PBE predicts that Ge1 Hf4 O12 Zr1 (I222) has an energy relative to the composition-weighted average of GeHf2O6 and ZrHf2O6 in their C222 forms of -0.118 meV/atom.